DFT results

## C10H6CuN4O4 in P2_1/c
r²SCAN+rVV10 results
⟨q_Bader⟩(Cu): 1.19 e
⟨q_Bader⟩(C): 0.80 e
⟨q_Bader⟩(O): -1.23 e
⟨q_Bader⟩(N): -1.30 e
⟨q_Bader⟩(H): 0.15 e

## IrTe2 in C2/m
r²SCAN results
Ir-5d N(EF) per eV per Ir atom: 0.18
Te-5s N(EF) per eV per Te atom: 0.021
Te-5p N(EF) per eV per Te atom: 0.14

## LaNi2 in I4_1/amd
r²SCAN results
La-5d N(EF) per eV per La atom: 0.54
La-4f N(EF) per eV per La atom: 0.044
Ni-3d N(EF) per eV per Ni atom: 0.76

## LuO(OH) in P2_1/m
r²SCAN results
electron occupation of the 1s subshell per hydrogen atom: 0.3
hydrogen 1s band centre (filled states only, valence band top at zero): -6.24 eV

## CoRh4ZnGa2 in P4/mmm
r²SCAN results
interband ε2 at 3 eV: 15
interband ε2 at 5 eV: 5.5

## pyrochlore Eu2Ir2O7
r²SCAN results
spontaneous magnetization: 1.10 T
spin polarization at the Fermi level: 78 %

## CsTlUBr6 in P-31c
r²SCAN+U results
U magnetic moment: 1.97 μB

## CuNiS2 in I-42d
r²SCAN results
interband ε2 at 3 eV: 3.6
interband ε2 at 5 eV: 2.1

## Na2GdTbO4 in I-4m2
r²SCAN results
conduction-band effective mass: 0.44 m0

## CaZrO3 in R-3
r²SCAN results
modulus of rigidity: 62.9 GPa
Young modulus: 164 GPa
lateral contraction ratio ν: 0.30
density: 4.36 g/cm3
bulk modulus of elasticity: 133 GPa
universal anisotropy index (5G_V/GR + KV/KR − 6): 0.43
measured: CaZrO3 (Pnma): Young's modulus = 180 GPa (ceramic), bulk modulus = 154 GPa; CaZrO3 (perovskite type, Pnma): density = 4.621 g/cm³ (X-ray cell volume)

## La3CuO6 in P2/m
r²SCAN results
density of states effective mass for electrons: 4.3 m0
300 K effective density of conduction-band states NC: 2.3e+20 per cm³
spacing of the two lowest CBs: 3.35 eV
effective mass of a hole (m*h): 2.5 m0
effective hole mass for density of states calculations: 2.9 m0
effective density of states in the valence band at 300 K: 1.2e+20 per cm³

## Pd8Al2Si in C2/m
r²SCAN results
V/N: 14.8 Å³/atom

## Ca2AcBiO6 in R3
r²SCAN results
splitting of the top two valence bands: 0.05 eV

## RaNi4O8 in R-3m
r²SCAN+U results
me* (∥ ab): 2.2 m0

## NiPdF5 in P-1
r²SCAN+U results
mean Bader basin volume V_Bader of Ni: 8.9 Å3
mean Bader basin volume V_Bader of Pd: 12.7 Å3
mean Bader basin volume V_Bader of F: 14.2 Å3

## C28H22CuF12N8OP2 in C2
r²SCAN+rVV10 results
E_f: -0.57 eV/atom